Simulation summary

Formula; Space group; System; Method; Remark; Result
Ti2TaNbCo8; R3m; at 2.5 GPa; GGA-PBEsol; -; average DOS within approximately ±0.4 eV of the Fermi level 1.394 states/eV per atom
ZrIr₆Ge₃Si₃; P6̄m2, no. 187; -; PW91; -; average DOS within approximately ±0.4 eV of the Fermi level 0.272 states/eV per atom
iridium cobalt nickel silicide (IrCo₂NiSi₈); R3m, no. 160; -; SCAN; -; average DOS within approximately ±0.4 eV of the Fermi level 0.259 states/eV per atom
C14 HfAl2; P63/mmc; -1.6% biaxial strain in the (0001) plane; r2SCAN+rVV10; -; average DOS within approximately ±0.4 eV of the Fermi level 0.295 states/eV per atom
ordered NbS₁.₅Se₀.₅; P3̄m1, no. 164; -; r²SCAN; doubtful; average DOS within approximately ±0.4 eV of the Fermi level 0.669 states/eV per atom
cobalt nickel silicide (Co₃NiSi₈); I4/mmm, no. 139; -; SCAN; doubtful; average DOS within approximately ±0.4 eV of the Fermi level 0.237 states/eV per atom
niobium titanium vanadium oxide (Nb₂TiVO₈); Cm, no. 8; +1.5% [001] uniaxial strain, lateral dimensions fixed; LDA; -; "average DOS within approximately ±0.4 eV of the Fermi level 0.444 states/eV per atom; spin polarization near E_F 47.17 %; largest single-site spin moment (m_max) 1.250 μB; ΔE vs. the undeformed cell 2.360 meV atom⁻¹; tension-positive uniaxial stress 4.011 GPa"
ordered CuS₀.₅Se₀.₅; P3m1, no. 156; -3% biaxial strain in (100), no Poisson relaxation; PBE+D3(BJ); -; average DOS within approximately ±0.4 eV of the Fermi level 0.333 states/eV per atom
magnesium cobalt arsenide (Mg₅Co₉As₇); P6̄, no. 174; -; RPBE; -; average DOS within approximately ±0.4 eV of the Fermi level 0.716 states/eV per atom
hafnium zirconium tantalum oxide (Hf₂ZrTaO₈); Amm2, no. 38; [010] axis strained uniaxially by -4.5%; GGA-PBEsol; doubtful: the average over energy may be far from the value at the Fermi level itself, and can even change the other way; average DOS within approximately ±0.4 eV of the Fermi level 0.318 states/eV per atom
Fe₇Pt₈Pd intermetallic; Cmmm, no. 65; -; GGA-PBE; -; "average DOS within approximately ±0.4 eV of the Fermi level 0.779 states/eV per atom; spin polarization near E_F -33.22 %; largest single-site spin moment (m_max) 3.028 μB"
ordered VTa₀.₅Nb₀.₅Se₄; C2/m, no. 12; -; revPBE; -; average DOS within approximately ±0.4 eV of the Fermi level 0.758 states/eV per atom